LaAuO in P4/nmm, No. 129, start: r²SCAN by G0W0@r2SCAN → least direct gap by G0W0 from r2SCAN 1.19 eV, excess of the least direct gap over the band gap by G0W0 from r2SCAN 0.60 eV
potassium trichloride (KCl₃) in P2/m, No. 10, start: r²SCAN by G0W0@r2SCAN → least direct gap by G0W0 from r2SCAN 4.46 eV, excess of the least direct gap over the band gap by G0W0 from r2SCAN 0.07 eV